DFT results

trigonal CsLiZrF₆ [P312] by DFT-r2SCAN -> calculated VBM–CBM gap 7.7 eV
tetragonal Pb₂Fe₂OS₂F₂ [I4/mmm], -2% biaxial strain in the (001) plane by HISS (remark: doubtful) -> calculated VBM–CBM gap 2.3 eV